First-principles data

| Formula | Space group | Functional | Remark | Mixing energy relative to BaTa2S6 and BaTa2Se6 in the C2/m structure [meV atom⁻¹] |
|---|---|---|---|---|
| Ta2BaSe5S | #8 | DFT-PBEsol | doubtful: the cell and its end members may not have kept one structure | 6.286 |